Computed values

RbCeNiS3 [Cmcm]
functional: r²SCAN+rVV10
hole mass (along a): 3.5 m_e
hole mass (along c): 11 m_e

AsCdHRb2 [P2_1/m, #11]
functional: r²SCAN+rVV10
hole mass (along b): 1.0 m_e
hole mass (along c): 3.7 m_e
hole mass (normal to the bc plane): 27 m_e

CuLa2S4Tl [Cmcm, #63]
functional: r²SCAN+rVV10
field gradient Vzz (Cu): -1.23 ×10²¹ V/m²
field gradient's asymmetry (Cu): 0.39
quadrupole coupling size (Cu): 6.54 MHz
highest NQR line (Cu): 3.35 MHz

I8K3Li3Mg [R-3m, #166]
functional: r²SCAN+rVV10
energy above hull: 30 meV/atom
cohesive energy: 2.84 eV/atom
density: 3.69 g/cm³
formation energy with spin-orbit coupling: -1.423 eV/atom

InPd2Si [P2_1/c, #14]
functional: DFT (r2SCAN)
mean Bader charge (Pd): -0.65 e
mean Bader charge (In): 0.62 e
mean Bader charge (Si): 0.68 e

Ca3Mn5O24Sr5Ti3 [P1, #1]
functional: r²SCAN+U shifted to the HSE06 gap
refractive index at 589 nm (nearly perpendicular to the bc plane): 2.63
refractive index at 589 nm (nearly perpendicular to the ac plane): 2.71
refractive index at 589 nm (at 5° from c): 2.73

O6RhRuSr [P312, #149]
functional: DFT (r2SCAN)
electron density of states mass: 2.7 m_e
effective density of conduction states at 300 K: 1.1e+20 per cm³
distance to the next conduction band of its spin: 0.00 eV
hole mass: 1.3 m_e
hole density of states mass: 2.4 m_e
effective density of valence states at 300 K: 9.5e+19 per cm³

CuLa2Si3 [Fmmm, #69]
functional: DFT (r2SCAN)
resistivity times mean free path along worst axis: 36.0 ×10⁻¹⁶ Ω m²

PtRh2Sc4 [R-3m, #166]
functional: DFT (r2SCAN)
volume: 18.8 Å³/atom

PdRh2Zn9 [P4/mmm, #123]
functional: DFT (r2SCAN)
unscreened plasma energy of free electrons: 5.99 eV
least unscreened plasma energy over polarisations: 5.19 eV
lowest plasmon: 14.34 eV
plasmonic quality −ε1/ε2 at 633 nm: 1.2
sunlight absorbed by an opaque piece: 29 %
daylight through a 10 nm film: 49 %

GaPd2Y [R-3m, #166]
functional: DFT (r2SCAN)
field gradient Vzz (Ga): 10.4 ×10²¹ V/m²
field gradient's asymmetry (Ga): 0.00
quadrupole coupling size (Ga): 42.8 MHz
highest NQR line (Ga): 21.4 MHz

Nb3W13 [Amm2, #38]
functional: DFT (r2SCAN)
permittivity at 633 nm (ε1): -1.4
permittivity at 633 nm (ε2): 26

O6Pb2Pt [Pnnm, #58]
functional: DFT (r2SCAN)
field gradient Vzz (Pb): 10.1 ×10²¹ V/m²
field gradient's asymmetry (Pb): 0.70

Cs4F12Ga2KLi [R-3m, #166]
functional: DFT (r2SCAN)
electrons per atom (filled shells, Cs 5p): 5.9
band centre from the valence band top (filled shells, Cs 5p): -4.29 eV
electrons per atom (filled shells, K 3p): 6.0
band centre from the valence band top (filled shells, K 3p): -9.28 eV
electrons per atom (filled shells, Ga 4s): 0.4
band centre from the valence band top (filled shells, Ga 4s): -4.25 eV

AgAlCuZn [P4mm, #99]
functional: DFT (r2SCAN)
wavelength (dip in reflectance): 660 nm
reflectance (dip in reflectance): 64 %

GaYZn [P6_3/mmc, #194]
functional: DFT (r2SCAN)
mean Bader charge (Y): 1.62 e
mean Bader charge (Zn): -0.57 e
mean Bader charge (Ga): -1.05 e